Calculated properties

compound & space group & case & functional & remark & result \\
\hline
an extra Rh atom in phosphosilicate glass with one P to eight Si & - & charge -1, Fermi level at mid-gap, mean over cells' lowest sites & r2SCAN+rVV10 on r2SCAN geometries & not checked against measurements; the glass is a bond-switching model & solution energy relative to bulk Rh 4.19 eV; insertion energy relative to an isolated Rh atom -1.60 eV \\
gas-phase oxidative addition Ir(MeCp) + HBr → IrH(MeCp)Br & - & - & PBE0-D3(BJ)//ωB97X-D3(BJ) & the same calculation in ωB97M-V missed its lab check on transition metals' reaction enthalpies; strong spin-orbit coupling is left out & enthalpy of reaction at 298 K -369.3 kJ/mol \\
diamond cubic elemental silicon & Fd$\bar{3}$m, no. 227 & $\mathrm{Te_{Si}}$–$\mathrm{S_{Si}}$ pair, charge +1, spin 1/2, about Cs symmetry, nucleus: Si with 4 Si at 2.35 to 2.37 Å, 3.75 Å from the atom with the most spin, mean of 2 alike & r2SCAN on HSE06 geometries & probably depends on the cell's size; sensitive to the k-mesh; the isotropic part lacks core polarization & Fermi-contact hyperfine coupling a for silicon-29 -17.3 MHz; axial spin-dipolar term b of the ²⁹Si A-tensor (A∥ = a$_{iso}$ + 2b) -0.88 MHz \\
tungsten monocarbide & P$\bar{6}$m2, no. 187 & substrate-free layer, 3.03 nm thick, parallel to the (10$\bar{1}$0) plane, 24 atomic layers, unlike faces with the top one C-terminated & RPBE on rescaled r2SCAN geometries & not checked against measurements & E − E$_{bulk}$ per atom at 0 K 0.149 eV per atom; excess energy per unit nominal surface area at 0 K 3.42 J m-2 \\